Calculated properties

| Compound | Space group | Case | Theory | Remark | Result |
|---|---|---|---|---|---|
| ruthenium monophosphide | - | (100) surface slab, approximately 8 Å thick, with As on the outermost P sites | r2SCAN | - | density of states within about 0.2 eV of the Fermi level 0.716 states/eV per atom |
| ordered Zr₀.₅Ti₀.₅Si | P2₁/m | - | PET-MAD-S 1.6 (machine-learned potential) | - | bulk modulus 134 GPa |
| LaPd2As2 | I4/mmm | - | SevenNet-0 (machine-learned potential) | - | formation energy -0.92 eV per atom |
| GaAlO3 | R3c | Pb substituting for Al, 1 in 8 | PBEsol | - | net spin moment of the cell 0.926 μB; largest spin moment on one atom 0.250 μB |
| alpha-cristobalite-like carbon dioxide(001) surface | - | film thickness 12.7 Å | WC | - | surface energy -0.15 J/m² |
| In2PAs | R3m | neutral As-on-In antisite (next to 1 As and 3 P), 32-atom cell, from the pure elements | PBE+D3(BJ) | doubtful: it includes the strain energy of another functional's geometry | formation energy 1.78 eV |
| ordered HgSe₀.₅Te₀.₅ | P3m1 | - | PET-OMat-S (machine-learned potential) | - | formation energy -0.16 eV per atom |
| ordered Hf₀.₅Ti₀.₅Si₂(110) surface | F222 | film thickness 8.5 Å | r2SCAN | - | surface energy 2.20 J/m² |
| Hf₂ZrSe₆ | C2/m | ultrathin sheet, 2L | PBE+D3(BJ) | - | electron affinity 5.10 eV |
| ZrMoIr₂Si₂(100) surface | Pmn2₁ | film thickness 5.7 Å | r2SCAN | - | surface energy 2.73 J/m² |
| CoNiCd2Sb8 | P-1 | - | WC | - | formation energy 0.05 eV per atom |
| molybdenum diarsenide(100) surface | I4/mmm | film thickness 5.0 Å | RPBE | - | work function 4.10 eV |